Q: What does RPBE give for CsCa4AsO3 (space group P-6m2)?
A: The electron effective mass is 0.40 m_e.

Task: estimate the PBEsol result for Ba₂PbSnO₆ (space group P4/mmm) (uniaxial strain ε = +1% along [110]) (remark: doubtful: the average over energy may be far from the value at the Fermi level itself, and can even change the other way).
Answer: electronic density of states near the Fermi level (within about 0.2 eV) 0.219 states/eV per atom

Task: estimate the r2SCAN result for W2Si (space group Ibam).
Answer: electronic density of states near the Fermi level (within about 0.4 eV) 0.527 states/eV per atom

Q: What does GFN1-xTB (tight binding) give for GaB₅As₆ (space group Pmm2) (under uniaxial strain of -3% in the [001] direction, other dimensions fixed)?
A: The calculated energy band gap is 0.0 eV.